Computed values

N-terminated ε-TaN(10-11) with one Ta atom 3.3 Å below the surface replaced by Mo; rev-vdW-DF2; height h of Mo above the top atoms of the bare surface -3.32 angstrom; off-site displacement of Mo 0.02 angstrom; distance between Mo and the closest N atom 2.02 angstrom; distance between Mo and the closest Ta atom 2.83 angstrom; partial charge on Mo from Bader analysis 0.78 e; Δr_max (host atoms) 0.03 angstrom